MACE-MPA-0 (machine-learned potential) predicts that ordered ZnSn₀.₅Ge₀.₅O₃ in R3, rhombohedral (+0.8% (0001) biaxial strain) has a strain energy of 1.570 meV atom⁻¹ and a direction-averaged in-plane stress σ_ip (positive for tension) of 2.886 GPa. PET-OMat-S (machine-learned potential) gives Al₃In₃P₂As₄ in Cm, monoclinic (+0.8% (010) biaxial strain) a strain energy of 1.224 meV atom⁻¹ and a direction-averaged in-plane stress σ_ip (positive for tension) of 0.969 GPa. PET-OMat-S (machine-learned potential) gives V₂TiLiO₆ in Cm, monoclinic (-2.4% (100) biaxial strain, out-of-plane dimension fixed) a strain energy of 9.109 meV atom⁻¹ and a direction-averaged in-plane stress σ_ip (positive for tension) of -5.819 GPa. MACE-MPA-0 (machine-learned potential) gives ordered InAl₀.₅Ga₀.₅O₃ in Cm, monoclinic (+1.5% (001) biaxial strain) a strain energy of 4.486 meV atom⁻¹ and a direction-averaged in-plane stress σ_ip (positive for tension) of 3.738 GPa.